| formula | space group | case | theory | result |
|---|---|---|---|---|
| Sn₃GeO₈ | #71 | neutral Ge antisite on the Sn site (site 2 of 2), cell size N_atoms = 24 | DFT-PBE | mean outward shift of the defect site's first shell of neighbours -0.098 Å; largest shift of a host atom 0.112 Å |
| CuAl6 | C2/m | (100) surface, 16.8 Å film | MACE-MPA-0 (machine-learned potential) | surface energy 0.81 J/m2 |